Computed values

r²SCAN gives the (10-12) surface of SrAg2Se2 (P-3m1) a surface energy of 0.4 J m⁻².
r²SCAN gives the In$_2$CdGeN$_4$(010) surface (Pmn2$_1$, No. 31) a surface energy of 1.4 J m⁻².